First-principles data

[hybrid DFT (HSE06)] near-interface V_N–H defect in the SiO2/GaN(1-100) stack, distance from interface 1 into the GaN: 0.5 Å (remark: one site in one model; one charge is only metastable; the passivant doesn't stay bonded at the defect; includes a wider rearrangement of the stack; this method missed its lab check): trap energy E_T − E_V for the -1/-2 transition, with respect to the GaN valence band = 3.62 eV